Task: estimate the B2GP-PLYP-D3(BJ)//ωB97X-D3(BJ) result for gaseous In(OEt)3 (name: triethoxoindium) (remark: not checked against measurements).
Answer: ionisation energy (vertical) 9.71 eV, IP_ad 8.73 eV, adiabatic electron affinity 1.43 eV and vertical detachment energy (VDE) of the anion 2.68 eV

Task: estimate the PBE0-D3(BJ)//ωB97X-D3(BJ) result for gaseous IrF(NH2) (name: amidofluoroiridium) (remark: not checked against measurements; a ground state's spin is unsure).
Answer: ionisation energy (vertical) 9.00 eV, IP_ad 8.98 eV, E(neutral) − E(anion) with both at the neutral equilibrium geometry 1.51 eV and adiabatic electron affinity 1.83 eV

Task: estimate the PBE0-D3(BJ)//ωB97X-D3(BJ) result for gaseous GaHI2 (name: hydridodiiodogallium).
Answer: ionisation energy (vertical) 9.30 eV

Q: What does ωB97M-V//ωB97X-D3(BJ) give for gaseous AlH2(PH3) (name: dihydrido(phosphine)aluminium) (remark: not checked against measurements)?
A: The ionisation energy (vertical) is 6.53 eV, the IP_ad is 5.79 eV, the E(neutral) − E(anion) with both at the neutral equilibrium geometry is 0.46 eV, the adiabatic electron affinity is 0.89 eV and the vertical detachment energy (VDE) of the anion is 1.19 eV.

Task: estimate the PBE0-D3(BJ)//ωB97X-D3(BJ) result for gaseous Ta(O)Me3 (name: trimethyloxotantalum) (remark: not checked against measurements).
Answer: ionisation energy (vertical) 9.98 eV, IP_ad 9.40 eV, adiabatic electron affinity 0.15 eV and vertical detachment energy (VDE) of the anion 0.82 eV

Q: What does CCSD(T)//ωB97X-D3(BJ) give for gaseous Zr(NH2)4 (name: tetraamidozirconium) (remark: not checked against measurements)?
A: The ionisation energy (vertical) is 8.99 eV and the IP_ad is 8.17 eV.

Task: estimate the ωB97M-V//ωB97X-D3(BJ) result for gaseous ZnCl(acac) (name: (acetylacetonato)chlorozinc) (remark: not checked against measurements).
Answer: ionisation energy (vertical) 9.22 eV, IP_ad 8.75 eV, E(neutral) − E(anion) with both at the neutral equilibrium geometry 0.19 eV, adiabatic electron affinity 0.57 eV and vertical detachment energy (VDE) of the anion 0.88 eV

Q: What does CCSD(T)//ωB97X-D3(BJ) give for gaseous ClCN (name: cyanogen chloride)?
A: The ionisation energy (vertical) is 12.54 eV, the IP_ad is 12.30 eV and the adiabatic electron affinity is 0.91 eV.

Task: estimate the CCSD(T)//ωB97X-D3(BJ) result for gaseous SeEtF (name: ethylfluoroselenium) (remark: not checked against measurements).
Answer: ionisation energy (vertical) 8.99 eV, IP_ad 8.88 eV, adiabatic electron affinity 0.81 eV and vertical detachment energy (VDE) of the anion 2.33 eV

Task: estimate the B2GP-PLYP-D3(BJ)//ωB97X-D3(BJ) result for gaseous InCl2(SMe) (name: dichloro(methanethiolato)indium) (remark: not checked against measurements).
Answer: ionisation energy (vertical) 9.66 eV, IP_ad 9.17 eV, E(neutral) − E(anion) with both at the neutral equilibrium geometry 0.72 eV, adiabatic electron affinity 1.96 eV and vertical detachment energy (VDE) of the anion 3.13 eV

Q: What does CCSD(T)//ωB97X-D3(BJ) give for gaseous CuF (name: copper monofluoride)?
A: The ionisation energy (vertical) is 10.68 eV.

Task: estimate the B2GP-PLYP-D3(BJ)//ωB97X-D3(BJ) result for gaseous WF5Cl (name: chloropentafluorotungsten) (remark: not checked against measurements).
Answer: ionisation energy (vertical) 12.85 eV, IP_ad 11.60 eV, E(neutral) − E(anion) with both at the neutral equilibrium geometry 2.92 eV, adiabatic electron affinity 3.34 eV and vertical detachment energy (VDE) of the anion 3.71 eV